| Crystal | Case | Functional | Remark | Stable charge across the gap of amorphous InGaZnO4 [e] |
|---|---|---|---|---|
| oxygen vacancy with 2 incorporated fluorine atoms near the interface of amorphous HfO2 on amorphous InGaZnO4 | 6.3 Å from interface 1 on the amorphous InGaZnO4 side | HSE06 | one site in one model; shallow levels aren't counted | 0.00 |
| an O vacancy with added Cl near the interface of amorphous Al2O3 on amorphous InGaZnO4 | 2.0 Å into the amorphous Al2O3 from interface 1 | HISS | one site in one model; shallow levels aren't counted | 1 |
| H_i near the amorphous SiO2/amorphous InGaZnO4 interface, model 2 | depth of 0.6 Å in amorphous InGaZnO4 from interface 1, 1 O neighbor(s) in charge state +1, 1 In and 1 Zn neighbor(s) in charge state -1 | HISS | one site in one model; shallow levels aren't counted; includes a wider rearrangement of the stack | 1 |